Computed values

crystal, symmetry, case, functional, remark, result, expt.
NbFe2Pd, "P4/mmm, #123", -, r2SCAN+SOC, -, Fe orbital magnetic moment (spin quantization axis along c) 0.055 μ_B; local orbital moment on Fe for spin quantisation along the a axis 0.048 μ_B, -
TbBi2O4Br, "P4/mmm, #123", "lead substitutional on bismuth, in the growth that favours it most", r2SCAN with HSE06 band edges, -, ΔEf(q = +1) with the Fermi energy at the VBM 0.40 eV, -
K6AgF12, "R-3, #148", -, r2SCAN, -, calculated energy gap 0.42 eV, -
Mo2IrB2, "Immm, #71", Mössbauer signal from 193Ir nuclei, r2SCAN, -, Ir quadrupole splitting -0.75 mm/s; electric field gradient Vzz at Ir -4.74 ×10²¹ V/m²; EFG asymmetry parameter η at the Ir site 0.37, -
MoNiAsO, "Pmmn, #59", -, r2SCAN, -, DOS(EF) 0.40 per eV per atom, -
UNb3O10, "Fddd, #70", -, r2SCAN+U, -, ΔE_hull 3 meV atom⁻¹, -
HfPd5Al4, P4/mmm, -, r2SCAN, -, electric field gradient Vzz at Hf -8.36 ×10²¹ V/m²; magnitude of CQ(Hf) 681 MHz; highest Hf NQR frequency 146 MHz, -
amorphous Co59B35Sc6, -, -, r2SCAN, a learned potential made the glass; the density missed its lab check, mean coordination by solid-angle shells 11.500; mean bond length by solid-angle shells 2.358 Å, -
AcCrPoO6, P-31c, -, r2SCAN+SOC, -, magnetocrystalline anisotropy energy per unit volume 0.11 MJ/m³; E_MCA 0.088 meV per magnetic atom, -
Ba7Mg2Au2, "Cmmm, #65", -, r2SCAN, -, electric field gradient Vzz at Mg -0.32 ×10²¹ V/m²; EFG asymmetry parameter η at the Mg site 0.84; magnitude of CQ(Mg) 1.56 MHz; highest Mg NQR frequency 0.424 MHz; electric field gradient Vzz at Au -17.2 ×10²¹ V/m²; EFG asymmetry parameter η at the Au site 0.04, -
SiO2(10-10) [P3221]/FeP2(010) [Pnnm] stack, -, -, r2SCAN+rVV10, -, shortest nearest-neighbour distance across the interface 2.01 Å; interfacial dipole 1.95 eV, -
CaLa2N, "R-3m, #166", -, r2SCAN+rVV10, -, EFG asymmetry parameter η at the N site 0.00; magnitude of CQ(N) 0.056 MHz; highest N NQR frequency 0.042 MHz, -
MnFe4B2P, I4/mcm, -, r2SCAN, -, Re(ε) at 633 nm -0.54, -
K2IrTe3O12, "C2/m, #12", -, r2SCAN, -, Ir-projected spin moment magnitude from a calculation with spin-orbit coupling 0.36 μ_B, -
InGa3N4, Cm, -, r2SCAN, -, polaron-renormalised hole mass 1.5 m0, -
GaN covered by Al2O3, -, -, r2SCAN with hybrid band edges, a learned potential made the glass; this method missed its lab check, hole injection barrier 1.421 eV, "the interface of GaN with Al2O3: valence band offset = 1.8 eV (GaN's edge is the higher, plasma-enhanced ALD film, in situ XPS/UPS)"